Computed values

Pnma InSbS3(001) on I4/mmm Sr3Ti2O7(001) was studied in r2SCAN+rVV10, where its work of separation W_sep equals 0.457 J m-2, its shortest nearest-neighbor distance across the interface equals 2.02 Å and its interfacial dipole energy equals 2.80 eV.

Within r2SCAN+rVV10, a film of cubic InAs(110) on cubic CdSe(110) is found to have a work of separation W_sep of 1.13 J m-2, a shortest nearest-neighbor distance across the interface of 2.60 Å and an interfacial dipole energy of -0.220 eV.

Within r2SCAN+rVV10, a film of orthorhombic Ni2Si(101) on orthorhombic Cu3Sn(021) is found to have a work of separation W_sep of 2.77 J m-2, a shortest nearest-neighbor distance across the interface of 2.32 Å and a ΔΦ (Ni2Si relative to Cu3Sn) of 0.457 eV.

a film of delafossite PtCoO2(01-12) on hexagonal Nb2AlC(0001), fit 2 was studied in r2SCAN+rVV10, where its work of separation W_sep equals 4.38 J m-2, its shortest nearest-neighbor distance across the interface equals 2.21 Å and its ΔΦ (PtCoO2 relative to Nb2AlC) equals 0.284 eV.

Pm-3m NiAl(110) on Pm-3m BaNbO3(110) was studied in r2SCAN+rVV10, where its work of separation W_sep equals 1.51 J m-2, its shortest nearest-neighbor distance across the interface equals 1.82 Å and its ΔΦ (NiAl relative to BaNbO3) equals 1.86 eV.

Within r2SCAN+rVV10, Ni(111) on Ta-ended TaN(10−12) (tungsten carbide structure) is found to have a work of separation W_sep of 4.47 J m-2, an adhesion work (no more than twice the surface energy of the metal) of 4.47 J m-2, a Young–Dupré contact angle of 36.0 deg and an equilibrium interfacial distance d0 of 1.78 Å.

a film of monoclinic SrBi2O4(100) on monoclinic AlNbO4(110), fit 2 was studied in r2SCAN+rVV10, where its work of separation W_sep equals 0.856 J m-2, its shortest nearest-neighbor distance across the interface equals 1.97 Å and its interfacial dipole energy equals -2.31 eV.

Within r2SCAN+rVV10, C2/c Y2SiO5(10-1) on I41/a HfGeO4(112) is found to have a work of separation W_sep of 1.62 J m-2, a shortest nearest-neighbor distance across the interface of 1.83 Å and an interfacial dipole energy of -1.84 eV.

Within r2SCAN+rVV10, a film of cubic LaAlO3(110) on brownmillerite Ca2Al2O5(010) is found to have a work of separation W_sep of 3.33 J m-2, a shortest nearest-neighbor distance across the interface of 1.74 Å and an interfacial dipole energy of 0.0294 eV.

Within r2SCAN+rVV10, a film of bcc Cs(100) on tetragonal BaTiO3(100) (remark: this method failed a lab check: work of separation) is found to have a work of separation W_sep of 1.08 J m-2.

a film of hexagonal Hf5Si3(0001) on trigonal ZrTe2(0001) was studied in r2SCAN+rVV10, where its work of separation W_sep equals 1.69 J m-2, its shortest nearest-neighbor distance across the interface equals 2.83 Å and its ΔΦ (Hf5Si3 relative to ZrTe2) equals -1.82 eV.

a film of cubic LaPd3(110) on orthorhombic CuTe(001) was studied in r2SCAN+rVV10, where its work of separation W_sep equals 1.45 J m-2, its shortest nearest-neighbor distance across the interface equals 2.55 Å and its ΔΦ (LaPd3 relative to CuTe) equals -0.359 eV.

Within r2SCAN+rVV10, a film of rhombohedral ZnPdF6(01-12) on hexagonal WS2(0001) is found to have a work of separation W_sep of 0.311 J m-2, a shortest nearest-neighbor distance across the interface of 2.73 Å and an interfacial dipole energy of 2.29 eV.

Within r2SCAN+rVV10, Fm-3m BaF2(110) on Cmcm Ta3N5(001) is found to have a work of separation W_sep of 1.07 J m-2, a shortest nearest-neighbor distance across the interface of 2.05 Å and an interfacial dipole energy of -2.28 eV.

a film of hexagonal YB2(10-10) on rhombohedral Sb2Te3(0001) was studied in r2SCAN+rVV10 (remark: this method failed a lab check: work of separation), where its work of separation W_sep equals 1.78 J m-2.

Within r2SCAN+rVV10, a film of cubic LaMg(111) on hexagonal Hf(0001) is found to have a work of separation W_sep of 2.35 J m-2, a shortest nearest-neighbor distance across the interface of 3.11 Å and a ΔΦ (LaMg relative to Hf) of -2.20 eV.

P2/c ZnWO4(010) on P42/mnm MgF2(100) was studied in r2SCAN+rVV10, where its work of separation W_sep equals 0.441 J m-2, its shortest nearest-neighbor distance across the interface equals 2.05 Å and its interfacial dipole energy equals -0.682 eV.

a film of β-Mg2Si(111) on rhombohedral SnSb2Te4(0001) was studied in r2SCAN+rVV10, where its work of separation W_sep equals 0.583 J m-2, its shortest nearest-neighbor distance across the interface equals 2.92 Å and its interfacial dipole energy equals -1.21 eV.

a film of cubic BP(110) on tetragonal CuGaSe2(110) was studied in r2SCAN+rVV10, where its work of separation W_sep equals 0.998 J m-2, its shortest nearest-neighbor distance across the interface equals 2.05 Å and its interfacial dipole energy equals 0.731 eV.

a film of cubic ScSe(100) on stannite-type Ag2ZnSnS4(001) was studied in r2SCAN+rVV10 (remark: this method failed a lab check: work of separation), where its work of separation W_sep equals 1.23 J m-2.

a film of cubic ScPd3(110) on monoclinic TaAs2(20-1) was studied in r2SCAN+rVV10, where its work of separation W_sep equals 2.73 J m-2, its shortest nearest-neighbor distance across the interface equals 2.30 Å and its ΔΦ (ScPd3 relative to TaAs2) equals -0.630 eV.

Within r2SCAN+rVV10, Fm-3m Al(111) on Pa-3 MgTe2(100), fit 2 (remark: this method failed a lab check: work of separation) is found to have a work of separation W_sep of 0.754 J m-2.

Fd-3m MgSc2S4(110) on P21/m ZrSe3(001) was studied in r2SCAN+rVV10, where its work of separation W_sep equals 0.268 J m-2, its shortest nearest-neighbor distance across the interface equals 3.04 Å and its interfacial dipole energy equals 0.418 eV.

a film of orthorhombic Si2N2O(110) on rhombohedral LaAlO3(0001) was studied in r2SCAN+rVV10, where its work of separation W_sep equals 2.12 J m-2, its shortest nearest-neighbor distance across the interface equals 1.68 Å and its interfacial dipole energy equals 2.80 eV.

Within r2SCAN+rVV10, Pnma SrNbO3(010) on Fm-3m VN(100) is found to have a work of separation W_sep of 2.76 J m-2, a shortest nearest-neighbor distance across the interface of 2.10 Å and a ΔΦ (SrNbO3 relative to VN) of -1.64 eV.

a film of CsCl-type HoRh(110) on trigonal Ni2In3(10-10) was studied in r2SCAN+rVV10, where its work of separation W_sep equals 2.44 J m-2, its shortest nearest-neighbor distance across the interface equals 2.48 Å and its ΔΦ (HoRh relative to Ni2In3) equals -0.555 eV.

a film of SnSe(010) [Cmcm] on monoclinic Ag2SiS3(001) was studied in r2SCAN+rVV10, where its work of separation W_sep equals 0.444 J m-2, its shortest nearest-neighbor distance across the interface equals 2.84 Å and its interfacial dipole energy equals -0.448 eV.

Within r2SCAN+rVV10, a film of hexagonal C(0001) on tetragonal ZrSiS(001) is found to have a work of separation W_sep of 0.341 J m-2, a shortest nearest-neighbor distance across the interface of 3.50 Å and a ΔΦ (C relative to ZrSiS) of -0.530 eV.

Within r2SCAN+rVV10, a film of tetragonal AgAlS2(110) on cubic ZnS(110) is found to have a work of separation W_sep of 0.496 J m-2, a shortest nearest-neighbor distance across the interface of 2.35 Å and an interfacial dipole energy of 0.335 eV.

a film of SnSe(010) [Cmcm] on cubic BaSnO3(100), fit 2 was studied in r2SCAN+rVV10, where its work of separation W_sep equals 0.859 J m-2, its shortest nearest-neighbor distance across the interface equals 2.18 Å and its interfacial dipole energy equals 0.124 eV.

Within r2SCAN+rVV10, a film of body-centered cubic Li(110) on cubic YB6(110), fit 4 is found to have a work of separation W_sep of 2.55 J m-2, a shortest nearest-neighbor distance across the interface of 2.21 Å and a ΔΦ (Li relative to YB6) of -2.31 eV.

P63/mmc NiAs(10-10) on R-3c InF3(0001) was studied in r2SCAN+rVV10 (remark: this method failed a lab check: work of separation), where its work of separation W_sep equals 0.112 J m-2.